* CsNaLiTaS4 (space group I-4): rev-vdW-DF2 average volume per atom 28 Å³ per atom
* Zn4Sn2TeSe5 (space group C2/m): MACE-MPA-0 (machine-learned potential) average volume per atom 23 Å³ per atom
* MgCu2GeTe3Se (space group Cm): DFT-HSE06 average volume per atom 27 Å³ per atom
* Co4FeRu3 (space group Im-3m): DFT (LDA) (remark: doubtful) average volume per atom 11 Å³ per atom
* Nb2V3Fe (space group R-3m), (0001) biaxial strain, ε = +1.5%: MS1 average volume per atom 15 Å³ per atom
* CdZn2STe2 (space group Imm2): DFT-PBEsol average volume per atom 27 Å³ per atom
* InGa2B2P5 (space group R3m), at 1.5 GPa: DFT-r2SCAN average volume per atom 17 Å³ per atom
* NaLiCdO2 (space group P3m1): MACE-MPA-0 (machine-learned potential) average volume per atom 13 Å³ per atom